Task: estimate the HSE06 result for DyNiSb (F-43m).
Answer: intrinsic Seebeck coefficient at room temperature 233 uV/K, intrinsic Seebeck coefficient at 600 K 100 uV/K and intrinsic Seebeck coefficient at 900 K 54 uV/K